Computed values

Within DFT-HSE06, Si_i near the SiO2/Si3N4 interface (in a-Si3N4, 6.6 Å from interface 2, bonded to 4 N when q = +4 and to 1 H + 2 N + 1 Si when q = -2) (remark: one site in one model; a metastable level; the glass itself may hold the carrier; includes a wider rearrangement of the stack; the defect moves or rebonds away from this site; not converged with the cell's size; its depth differs with its charge; this method missed its lab check) is found to have a (0/-1) charge transition level above the a-Si3N4 VBM of 3.57 eV, a trap level (0/-1) below E_C of a-Si3N4 of 0.87 eV, a (0/-1) charge transition level above the a-SiO2 VBM of 5.91 eV and a trap level (0/-1) below E_C of a-SiO2 of 1.56 eV.